First-principles data

Q: What does HSE give for ScAl3N4 in #6 (+3% (100) biaxial strain)?
A: The calculated band gap is 4.37 eV.

Q: What does HISS give for Sc2ZnIn in #225?
A: The density of states within about 0.2 eV of the Fermi level is 0.504 states/eV per atom and the mean Fermi velocity is 4.478 10⁵ m/s.

Task: estimate the r²SCAN result for molybdenum diarsenide in #12 (initially C2/m).
Answer: bulk modulus 150 GPa

Task: estimate the r²SCAN+D3(BJ) result for Cu2Ge in Fm-3m.
Answer: formation energy 0.17 eV per atom

Q: What does r²SCAN give for MoNi3 in R-3m?
A: The net magnetic moment is 0.43 μB per atom.

Q: What does TM give for nickel diphosphide in #58?
A: The density of states within about 0.2 eV of the Fermi level is 0.241 states/eV per atom.

Task: estimate the GGA-PBEsol result for wurtzite CdTe in P63mc.
Answer: lowest optical phonon at the zone centre (negative if imaginary) 26.73 cm⁻¹

Q: What does r²SCAN give for MgRuZn in Imma?
A: The formation energy is -0.13 eV per atom.

Q: What does PET-OMat-S (machine-learned potential) give for Sc4InAlN6 in #12?
A: The bulk modulus is 193 GPa.

Q: What does MACE-MPA-0 (machine-learned potential) give for V2MoCu in #129?
A: The volume is 13.8 Å³ per atom.

Q: What does rVV10 give for Pt2S3Te in P3m1 (+3% biaxial strain in the (0001) plane, other dimensions held)?
A: The lowest optical phonon at the zone centre (negative if imaginary) is 28.95 cm⁻¹.

Q: What does HSE give for Mg2CdAu3Zn2 in Immm?
A: The bulk modulus is 80 GPa.